Q: What does r2SCAN+SOC give for the Ti-Au-In compound Ti5AuIn4 (P4/mmm, No. 123) (remark: doubtful: it includes the strain energy of another functional's geometry)?
A: The ΔH_f is -0.30 eV atom⁻¹.

Task: estimate the DFT (PBEsol) result for the Sc-Ni compound Sc5Ni (P-1, No. 2).
Answer: electronic density of states near the Fermi level (within about 0.4 eV) 1.337 states/eV per atom